Calculated properties

Formula & Symmetry & Case & Functional & Remark & Result \\
\hline
Mo(110)-(2×1)-O with O in threefold hollows at half-monolayer coverage & - & band of the symmetric Si-C stretch of CH3 bonded to Si (one mode per cell) at the reacting site after the step SiMe3(NMe2) → SiMe3* + NMe2*, 1.1 nm² cell & PBEsol & not checked against measurements; the product may have lower forms & IR intensity per cell with the field normal to the surface 0.5 km/mol \\
otherwise clean Si0.25Ge0.75(001)-2×1 & - & band of the Si-H stretch of SiH bonded to three Ge (one mode per cell) at the reacting site before the step H* + H* → H2(g) (at neighbouring atoms of two dimers in one row (Si-H and Si-H)), 2.5 nm² cell & r²SCAN+rVV10 & not checked against measurements & IR intensity per cell with the field normal to the surface 16 km/mol \\
a Si dangling bond (backed by three Si) near the interface of HfSiO4 on Si(001) & - & 0.6 Å into the Si from interface 1, the upper (001) face of Si against HfSiO4, total charge +1, reaction: Si-H + H on an anion → bare Si + H2 & HSE06 & one path at one site in one model; the H2 is bound to the site; this method missed its lab check & relative energy of the transition state (zero: isolated neutral dangling bond + gaseous H₂ + hole at the top of the Si valence band) -0.02 eV; relative energy of the final state (zero = isolated neutral dangling bond + H₂ gas + hole at EV of Si) -0.17 eV \\
the reaction AlCl3* → AlCl2* + Cl* on Al/Ni-terminated NiAl(110) precovered with 3.0 Me-amd per nm² & - & 1.64 nm² cell, Me-amd: N,N'-dimethylacetamidinate & rev-vdW-DF2 & this method missed its lab check on clean surfaces' barriers; any barrier to entering the layer is left out & apparent activation energy relative to the gas-phase reactant -0.74 eV \\
Pd_5 on bare Si(100)-p(2×2) featuring buckled surface dimers, no passivation & - & lowest flat-lying form & r²SCAN+rVV10 & the flat form isn't level & minimum Pd–Pd distance within the cluster 2.64 Å; d_min to surface Si 2.32 Å; Q_Bader of the cluster -2.18 e; total Hirshfeld spin moment of the cluster 0.0 Bohr magnetons; E_adh, frozen free-cluster reference (positive = bound) 16.76 eV \\
NiSi₂ & #225 & Mo-for-Ni substitution & PBEsol on r²SCAN geometries & not checked against measurements & Mo impurity formation energy, referenced to bulk Mo and bulk Ni 1.67 eV \\
near-interface Si vacancy in SiO₂/Si₀.₇₅Ge₀.₂₅(110) with the Si₀.₇₅Ge₀.₂₅ strained to match Si & - & 2.9 Å into the Si0.75Ge0.25 from interface 1, at a site bonded to 2 Ge + 2 Si & HSE06 & one site in one model; a metastable level; includes a wider rearrangement of the stack; the carrier is trapped on other atoms nearby; its rebonding leaves an atom further out short of a bond; not converged with the cell's size; this method missed its lab check & Fermi level position above the Si₀.₇₅Ge₀.₂₅ VBM where the stable charge state changes between 0 and -1 0.78 eV; (0/-1) charge transition level below the CBM of Si₀.₇₅Ge₀.₂₅ 0.11 eV; defect level (0/-1) above EV of a-SiO₂ 4.60 eV; EC − Et (0/-1, a-SiO₂) 2.87 eV \\
clean m-ZrO₂(-111) & - & N atom (bonded to 3 C, and to Zr of the surface) of intact adsorbed NMe3, coverage 0.75 per nm² & PBEsol ΔSCF on r²SCAN+rVV10 geometries & not checked against measurements & core-level N 1s binding-energy shift (relative to N bonded to 3 C in gaseous NMe3) 0.55 eV \\